Calculated properties

| crystal | case | theory | remark | result |
|---|---|---|---|---|
| h-BN-like GaN with 6.25% Si and 2.08% compensating vacancies on the cation sublattice, constrained to be planar | stress-free, one quasi-random Ga44Si3N48 cell | DFT-PBEsol | not checked against measurements | relative energy with respect to the wurtzite phase 436.6 meV per formula unit |
| gas-phase reaction HfF3Cl → HfF3 + Cl | - | a collision-limit estimate on r2SCAN-D4//PBE0-D3(BJ) | not checked against measurements | maximum possible log10 k∞ at 200 °C, k∞ in s⁻¹ -39.6; maximum possible log10 k∞ at 300 °C, k∞ in s⁻¹ -29.9; maximum possible log10 k∞ at 400 °C, k∞ in s⁻¹ -23.0 |
| bare Cu(111) | reaction Et* → CH2=CH2* + H* (ligand's decomposition on a metal; following C2H6 → Et* + H), 0.88 nm² cell | r2SCAN+rVV10 | - | Bader atomic charge Q(H) of the reacting atom in the transition-state structure -0.15 e |
| h-BN-like Al₀.₇₅Sc₀.₂₅N with 16.7% Y substitution on the cation sublattice, layers constrained to be planar | clamped to the wurtzite phase's (0001) plane at +3% biaxial strain, one quasi-random Al28Sc12Y8N48 cell | r2SCAN+rVV10 | - | cell volume normalized per cation site 23.26 Å3; c/a 1.306; (σ_xx + σ_yy)/2 with z along the plane normal, tensile positive -6.0 GPa |